DFT results

| Formula | System | Theory | Remark | Result |
|---|---|---|---|---|
| the reaction CH3OH* → CH2OH* + H* on Rh(111) precovered with 7.0 Cl per nm² | 1.01 nm² cell | harmonic transition-state theory on RPBE//rev-vdW-DF2 | the reactant is unbound in this method, so this means little | log10 of the forward rate constant in s⁻¹ (200 °C) 1.6; log10 of the forward rate constant in s⁻¹ (300 °C) 3.6; log10 of the forward rate constant in s⁻¹ (400 °C) 4.9 |
| elementary step CNH<sub>2</sub>* + * → CNH* + H* on C54-TiSi<sub>2</sub>(111) with Si termination | - | harmonic transition-state theory on r2SCAN+rVV10//rev-vdW-DF2 | the same calculation in rev-vdW-DF2 missed its lab check on barriers | log10 of the forward rate constant in s⁻¹ (200 °C) 3.2; log10 of the forward rate constant in s⁻¹ (300 °C) 4.9; log10 of the forward rate constant in s⁻¹ (400 °C) 6.1 |
| the reaction CCHCHCHC* → CCHCHCC* + H* on Ru(10-15) | - | harmonic transition-state theory on RPBE//rev-vdW-DF2 | - | log10 of the forward rate constant in s⁻¹ (200 °C) 4.6; log10 of the forward rate constant in s⁻¹ (300 °C) 6.1; log10 of the forward rate constant in s⁻¹ (400 °C) 7.2; log10 of the backward rate constant in s⁻¹ (300 °C, per site at unit coverages) 6.5 |
| CH<sub>3</sub>C(O)NCH* + O* → CH<sub>3</sub>C(O)NC* + OH* step on the (111) surface of Cu | - | harmonic transition-state theory on r2SCAN+rVV10//rev-vdW-DF2 | the same calculation in rev-vdW-DF2 missed its lab check on barriers | log10 of the forward rate constant in s⁻¹ (200 °C, per site at unit coverages) 4.8; log10 of the forward rate constant in s⁻¹ (300 °C, per site at unit coverages) 6.4; log10 of the forward rate constant in s⁻¹ (400 °C, per site at unit coverages) 7.6; log10 of the backward rate constant in s⁻¹ (300 °C, per site at unit coverages) 1.1 |
| CHCHCHCHCH* + O* → CHCHCHCHC* + OH* step on the (111) surface of Ir | - | harmonic transition-state theory on rev-vdW-DF2 | this method missed its lab check on barriers | log10 of the forward rate constant in s⁻¹ (200 °C, per site at unit coverages) -0.1; log10 of the forward rate constant in s⁻¹ (300 °C, per site at unit coverages) 2.2; log10 of the forward rate constant in s⁻¹ (400 °C, per site at unit coverages) 3.9; log10 of the backward rate constant in s⁻¹ (300 °C, per site at unit coverages) 2.0 |
| reaction MoCp2* → Mo(cyclo[CCHCHCHCH])(Cp)* + H* on Mo(110) | - | harmonic transition-state theory on optB88-vdW//rev-vdW-DF2 | the same calculation in rev-vdW-DF2 missed its lab check on barriers | log10 of the forward rate constant in s⁻¹ (200 °C) 4.9; log10 of the forward rate constant in s⁻¹ (300 °C) 6.4; log10 of the forward rate constant in s⁻¹ (400 °C) 7.4; log10 of the backward rate constant in s⁻¹ (300 °C, per site at unit coverages) -0.3 |
| reaction NbH2(Cp)* → NbH2* + (Cp)* on Si-terminated NbSi2(10-12) | - | harmonic transition-state theory on optB88-vdW//rev-vdW-DF2 | the same calculation in rev-vdW-DF2 missed its lab check on barriers; the surface itself rearranges; the path may rise further; only an estimate, as no saddle converged; further bonds break past the saddle | log10 of the forward rate constant in s⁻¹ (200 °C) -21.5; log10 of the forward rate constant in s⁻¹ (300 °C) -15.6; log10 of the forward rate constant in s⁻¹ (400 °C) -11.4; log10 of the backward rate constant in s⁻¹ (300 °C, per site at unit coverages) 0.3 |
| the reaction Al(N(CH3)2)Cl2* → AlCl2* + N(CH3)2* on Al/Rh-terminated RhAl(110) | - | harmonic transition-state theory on rev-vdW-DF2 | this method missed its lab check on barriers | log10 of the forward rate constant in s⁻¹ (200 °C) 5.6; log10 of the forward rate constant in s⁻¹ (300 °C) 6.9; log10 of the forward rate constant in s⁻¹ (400 °C) 7.8; log10 of the backward rate constant in s⁻¹ (300 °C, per site at unit coverages) 9.7; log10 of the reaction probability per collision from the gas (300 °C) 0.0 |
| *SiH<sub>3</sub>OCH(CH<sub>2</sub>N(CH<sub>3</sub>)<sub>2</sub>)(CH<sub>3</sub>) → *dmap + *SiH<sub>3</sub> step on nickel (111) | dmap: 1-dimethylamino-2-propoxide | harmonic transition-state theory on rev-vdW-DF2 | this method missed its lab check on barriers; the path may rise further; it probably has a faster way to split; only an estimate, as no saddle converged; further bonds break past the saddle | log10 of the forward rate constant in s⁻¹ (200 °C) 9.6; log10 of the forward rate constant in s⁻¹ (300 °C) 10.1; log10 of the forward rate constant in s⁻¹ (400 °C) 10.4; log10 of the backward rate constant in s⁻¹ (300 °C, per site at unit coverages) -1.6; log10 of the reaction probability per collision from the gas (300 °C) -0.2 |
| loss of one Cl atom from adsorbed SiH<sub>2</sub>Cl to the surface, forming SiH<sub>2</sub>* and Cl*, on Si-terminated NiSi<sub>2</sub>(111) | - | harmonic transition-state theory on rev-vdW-DF2 | this method missed its lab check on barriers | log10 of the forward rate constant in s⁻¹ (200 °C) 5.5; log10 of the forward rate constant in s⁻¹ (300 °C) 6.6; log10 of the forward rate constant in s⁻¹ (400 °C) 7.4; log10 of the backward rate constant in s⁻¹ (300 °C, per site at unit coverages) 5.8 |
| SiCl<sub>2</sub>* → SiCl* + Cl* step on ruthenium/silicon-terminated CsCl-type RuSi(110) | - | harmonic transition-state theory on r2SCAN+rVV10//rev-vdW-DF2 | the same calculation in rev-vdW-DF2 missed its lab check on barriers | log10 of the forward rate constant in s⁻¹ (200 °C) 6.4; log10 of the forward rate constant in s⁻¹ (300 °C) 7.4; log10 of the forward rate constant in s⁻¹ (400 °C) 8.2; log10 of the backward rate constant in s⁻¹ (300 °C, per site at unit coverages) 10.7; log10 of the reaction probability per collision from the gas (300 °C) 0.0 |
| SiHCl<sub>3</sub>(a) → SiCl<sub>3</sub>(a) + H(a) on the Co(0001) facet | - | harmonic transition-state theory on rev-vdW-DF2 | this method missed its lab check on barriers; the path may rise further; it probably has a faster way to split; only an estimate, as no saddle converged; further bonds break past the saddle | log10 of the forward rate constant in s⁻¹ (200 °C) 7.7; log10 of the forward rate constant in s⁻¹ (300 °C) 8.4; log10 of the forward rate constant in s⁻¹ (400 °C) 8.9; log10 of the backward rate constant in s⁻¹ (300 °C, per site at unit coverages) -5.0; log10 of the reaction probability per collision from the gas (300 °C) -4.3 |
| *MoO(NH)Cl<sub>4</sub> + *H → *MoO(NH)Cl<sub>3</sub> + *HCl over Mo/N-terminated β-phase Mo<sub>2</sub>N(001) | - | harmonic transition-state theory on r2SCAN+rVV10//rev-vdW-DF2 | the same calculation in rev-vdW-DF2 missed its lab check on barriers; a much lower path may exist; only an estimate, as no saddle converged; further bonds break past the saddle | log10 of the forward rate constant in s⁻¹ (200 °C, per site at unit coverages) -12.7; log10 of the forward rate constant in s⁻¹ (300 °C, per site at unit coverages) -8.0; log10 of the forward rate constant in s⁻¹ (400 °C, per site at unit coverages) -4.8; log10 of the backward rate constant in s⁻¹ (300 °C, per site at unit coverages) -13.3 |
| NH<sub>2</sub>* + O* -> NH* + OH* step on the Al-terminated Al<sub>3</sub>Ta(110) slab | - | harmonic transition-state theory on RPBE//rev-vdW-DF2 | - | log10 of the forward rate constant in s⁻¹ (200 °C, per site at unit coverages) 3.1; log10 of the forward rate constant in s⁻¹ (300 °C, per site at unit coverages) 4.8; log10 of the forward rate constant in s⁻¹ (400 °C, per site at unit coverages) 6.0; log10 of the backward rate constant in s⁻¹ (300 °C, per site at unit coverages) 8.0 |
| Al(C<sub>2</sub>H<sub>5</sub>)<sub>3</sub>* + CuI* → Al(C<sub>2</sub>H<sub>5</sub>)<sub>3</sub>I* + Cu* on θ-CuAl<sub>2</sub>(001) (Al termination) | - | harmonic transition-state theory on r2SCAN+rVV10//rev-vdW-DF2 | the same calculation in rev-vdW-DF2 missed its lab check on barriers; the surface itself rearranges; further bonds break past the saddle | log10 of the forward rate constant in s⁻¹ (200 °C, per site at unit coverages) 7.6; log10 of the forward rate constant in s⁻¹ (300 °C, per site at unit coverages) 8.3; log10 of the forward rate constant in s⁻¹ (400 °C, per site at unit coverages) 8.8; log10 of the backward rate constant in s⁻¹ (300 °C, per site at unit coverages) 11.2 |
| HCN(ads) → CH(ads) + N(ads) on Si-terminated PtSi(011) (axes b < a < c) | - | harmonic transition-state theory on RPBE//rev-vdW-DF2 | the surface itself rearranges; a much lower path may exist | log10 of the forward rate constant in s⁻¹ (200 °C) -10.9; log10 of the forward rate constant in s⁻¹ (300 °C) -6.8; log10 of the forward rate constant in s⁻¹ (400 °C) -3.9; log10 of the reaction probability per collision from the gas (300 °C) -17.3 |